First-principles data

Within r2SCAN+rVV10, CF2/TiC(100), clean surface (coverage 0.82 × 10¹⁴ cm⁻², molecular state) is found to have a shortest F-Ti bond length between adsorbate and surface of 2.43 Å, a shortest C-Ti bond length between adsorbate and surface of 2.15 Å, a min d(C–C) (adsorbate–substrate) of 1.43 Å and a largest change in d(C–F) from the free to the adsorbed molecule of 0.129 Å.